compound	space group	method	R(450 nm) [%]	R(550 nm) [%]	R(633 nm) [%]	R(650 nm) [%]
tetragonal MgAg₂Bi	P4/mmm, tetragonal	DFT-r2SCAN	70	69	69	68
tetragonal Zr₂MnAl	P4/mmm, tetragonal	DFT-r2SCAN	49	51	63	65
orthorhombic SmAuAl	Pnma, orthorhombic	DFT-r2SCAN	42	51	56	57
CaCuAgSi2	I-4m2	DFT-r2SCAN	40	35	36	37
tetragonal Y₄Ni₃In₁₆	P4/mmm, tetragonal	DFT-r2SCAN	63	65	63	63
tetragonal WRh₃Ga₂	P4/mmm, tetragonal	DFT-r2SCAN	52	55	61	62
hexagonal CeIrAlH₂	P6₃/mmc, hexagonal	DFT-r2SCAN	26	39	46	46
monoclinic Mg₃Pd₄Ga₇	C2/m, monoclinic	DFT-r2SCAN	57	60	59	59